First-principles data

## adsorbed Al(C2H5)I2 splitting into adsorbed AlI2 and C2H5 on the η2-CuAl(001) slab (Al/Cu-terminated, axes b < c < a)
harmonic transition-state theory on rev-vdW-DF2 results
remark: this method missed its lab check on barriers
log10 of the forward rate constant in s⁻¹ (200 °C): 6.5
log10 of the forward rate constant in s⁻¹ (300 °C): 7.5
log10 of the forward rate constant in s⁻¹ (400 °C): 8.2
log10 of the backward rate constant in s⁻¹ (300 °C, per site at unit coverages): 8.1
log10 of the reaction probability per collision from the gas (300 °C): 0.0

## reaction Rh(acac)(cod)* + O* → Rh(CH3C(O)CHC(CH2)O)(cod)* + OH* on Rh(111) precovered with 5.1 O per nm², 1.57 nm² cell, acac: acetylacetonate, cod: 1,5-cyclooctadiene
harmonic transition-state theory on optB88-vdW//rev-vdW-DF2 results
remark: the same calculation in rev-vdW-DF2 missed its lab check on clean surfaces' barriers; may be too fast, as any rise to the separated fragments isn't counted
log10 of the forward rate constant in s⁻¹ (200 °C, per site at unit coverages): 6.2
log10 of the forward rate constant in s⁻¹ (300 °C, per site at unit coverages): 7.4
log10 of the forward rate constant in s⁻¹ (400 °C, per site at unit coverages): 8.2

## polar orthorhombic HfO2 (space group 29) with cation-site Ag at 6.25% and compensating O vacancies on 4.69% of the O sublattice, stress-free, one Hf30Ag2O61 SQS, monodomain, 1 = long axis, 3 = polarization direction with fluorite as the nonpolar reference
r²SCAN results
remark: not checked against measurements
piezoelectric constant e33: -0.70 C/m²
piezoelectric constant e31: -0.61 C/m²
piezoelectric constant e32: -1.28 C/m²
piezoelectric constant e15: 0.11 C/m²
piezoelectric constant e24: 0.71 C/m²

## baddeleyite (ZrO2), substitutional Mn on the Zr site (Mn_Zr), N↑ − N↓ equivalent to 1 μB at q = +2 and 2 μB at q = +1
HSE results
remark: the spin is unsure; may be a broken-symmetry spin state; the host itself traps this carrier about as well
transition level above valence band (+2/+1): 0.42 eV
transition level below conduction band (+2/+1): 4.87 eV

## otherwise H-passivated Ge(001)-(2×1) surface, band of the antisymmetric B-H stretch of BH2 bonded to two Ge (one mode per cell) at the reacting site after the step B2H6(g) → BH3* + BH3(g) (at the two atoms of one dimer (bare Ge and bare Ge)), cell covering 2.6 square nanometres
rev-vdW-DF2 results
remark: the product may have lower forms
mean length of the stretching bonds: 1.204 Å

## bixbyite In2O3 (Ia-3), Se on O's site, net spin 1 μB at charge +3 and 0 μB at charge +2, in a metastable form at charge +3
HSE results
remark: it has rearranged away from the named sites; one charge is never the lowest (negative U); the host also self-traps holes; such energies were too low in their lab check
vertical photoionization energy (hole release from charge +3): 0.99 eV

## CH3OH* on Si-terminated HfSi(210) (cell axes b < c < a)
rev-vdW-DF2 results
remark: this method missed its lab check on binding energies
harmonic free energy of adsorption at 10 Pa (200 °C): 0.03 eV
harmonic free energy of adsorption at 10 Pa (300 °C): 0.27 eV
harmonic free energy of adsorption at 10 Pa (400 °C): 0.50 eV

## F dopant at the O site of amorphous Ga-Zn-O with cation ratio Ga:Zn = 1:5, on O site, pre-defect bond distances 1.87 Å to Ga and 2.02/2.03/2.12 Å to Zn
HSE06 (relaxed in HSE06) results
remark: a learned potential made the glass; not checked against measurements; one site in one model; includes a lasting rearrangement of the glass
Fermi level, counted upwards from the conduction band minimum, at which the ion takes two electrons and parts into a neutral O vacancy and a distant ion (charge +1): 0.65 eV

## low quartz (SiO2), substitutional Re on the Si site (Re_Si), charge +1, spin 1, about C2 symmetry, nucleus: O with 1 Si at 1.66 Å and 1 Re at 1.82 Å, 1.82 Å from the atom with the most spin, mean of 2 alike
r²SCAN on HSE06 geometries results
quadrupole coupling eQVzz/h of ¹⁷O: -4.71 MHz
net spin on the atom (in its Voronoi cell): 0.137 electrons

## ordered Hf0.5Zr0.5O2 (#7), substitutional Al on the Zr site (Al_Zr), polar orthorhombic polymorph, Hf/Zr ordered in alternate (001) layers, net charge -1, local symmetry C1
PBEsol at r²SCAN's lattice results
mean distance from Al to 3 O neighbours (for the defect's Al, 96-site cell, one k-point): 1.943 Å

## the reaction H2* → 2 H* on Si-terminated Mo3Si(110) precovered with 8.9 Si per nm², 1.35 nm² cell
harmonic transition-state theory on optB88-vdW//rev-vdW-DF2 results
remark: the same calculation in rev-vdW-DF2 missed its lab check on clean surfaces' barriers; DFT didn't follow the whole path
log10 of the forward rate constant in s⁻¹ (200 °C): 6.8
log10 of the forward rate constant in s⁻¹ (300 °C): 7.6
log10 of the forward rate constant in s⁻¹ (400 °C): 8.1
log10 of the backward rate constant in s⁻¹ (300 °C, per site at unit coverages): 4.4
log10 of the reaction probability per collision from the gas (300 °C): -3.9

## amorphous indium gallium zinc oxide with an atomic ratio of In:Ga:Zn = 1:1:4, H atom (neighbours Zn at 1.64 Å (which has 2 O), Zn at 1.71 Å (4 O); nearest O at 2.57 and 2.82 Å) at an O vacancy with one H 2.9 Å away (charge -1; as H on metal; the missing O was bonded to 4 Zn; the metals nearest to the vacant site are Zn at 1.1 Å, Zn at 1.6 Å, Zn at 2.2 Å, Zn at 3.2 Å and Zn at 3.3 Å)
r²SCAN results
remark: such values missed their lab check, which had only other elements; a learned potential made the glass; metals trap two of the electrons, and in HSE06 such forms are almost never as stable as charge +1; includes a lasting rearrangement of the glass
quadrupole coupling C_Q of ²H: 0.066 MHz
field-gradient asymmetry η: 0.39